First-principles data

Formula	Space group	Case	Method	Remark	Result
monoclinic HfO2	P21/c	Ir on Hf's site, net spin 0 μB at charge +1 and 1 μB at charge 0	DFT-r2SCAN	the spin is unsure; a lower electronic state was found; the host also self-traps holes; such barriers missed their lab check, and real ones can be far lower	classical barrier for hole capture at charge state 0 (configuration-coordinate diagram) 0.00 eV; Marcus barrier height for hole trapping at the defect with charge 0 0.00 eV
diamond cubic Si	Fd-3m	Au on Si's site next to Sb on Si's site, net spin 1 μB at charge +1 and 2 μB at charge 0	DD-r2SCAN	the spin is unsure	generalised configuration coordinate offset ΔQ between the +1 and 0 charge states 1.77 amu^½ Å; maximum ionic displacement between the +1 and 0 charge states 0.11 Å
underdense amorphous InGaZnO4 of density 4.75 g/cm³	-	In atom (neighbours O at 2.08, 2.09, 2.12 and 2.50 Å; H at 1.92 Å; nearest metal Ga at 3.21 Å; 1.92 Å from the defect) at an O vacancy holding one H (charge +1; as H on metal; the missing O was bonded to 3 In; nearest metals In at 2.2 Å, In at 2.2 Å, In at 3.0 Å, Zn at 3.2 Å and In at 3.7 Å)	DFT-r2SCAN	not checked against measurements; a learned potential made the glass; without the cell's charged background, about 0.2 eV higher per unit of positive charge; with the core hole its sign may differ	initial-state contribution to the In 1s binding energy shift from the average over In atoms in the defect-free film 0.56 eV; initial-state In 1s core-level binding energy shift relative to the same atom in the defect-free structure 0.58 eV
hydroxylated alpha-Al2O3 (0001) carrying 15.3 × 10¹⁴ bridging OH/cm²	-	band of the bend of CH bonded to two C (mixed with the bend of CH bonded to two C and Hf; the 7th highest in wavenumber of 7 such; 2 modes per cell) at the reacting site after the step O-H* + Hf(MeCp)2Me(OMe) → O-Hf(MeCp)2(OMe)* + CH4, 1.4 nm² surface cell	DFT-PBEsol	such values missed their lab check in r2SCAN+rVV10; the product may have lower forms	ω_harm (intensity-weighted mean) 727 1/cm
single aluminum adatom on the aluminum/rhodium-terminated (110) face of CsCl-structured RhAl	-	unreconstructed	RPBE + transition-state theory with r2SCAN vibrations	the same calculation in r2SCAN missed its lab check on pure metals' adatoms	log10 D_defect (cm²/s) at 300 °C, ⊥ [001] -7.7; log10 [δ_sD_s (cm³/s)] across [001], 100 °C, stoichiometric compound -30.0; log10 [δ_sD_s (cm³/s)] across [001], 300 °C, stoichiometric compound -23.2; log10 [δ_sD_s (cm³/s)] across [001], 400 °C, stoichiometric compound -21.3
LaAl2	Fd-3m	point defect Va_La	LAK + defect scattering theory	not checked against measurements	residual resistivity per atomic percent in the dilute limit 35.6 μΩ cm per at.%
RuO4 on bare TiO2 anatase (101)	-	molecular adsorption, coverage 0.86 nm⁻²	r2SCAN+rVV10	not checked against measurements	E_ad (negative values indicate attraction to the surface) -0.84 eV
gas-phase dissociative electron attachment e⁻ + tBuBr → tBu + Br⁻	-	parent molecule: tert-butyl bromide	r2SCAN-D4//ωB97X-D3(BJ)	not checked against measurements	thermodynamic threshold (T = 0 K) -0.56 eV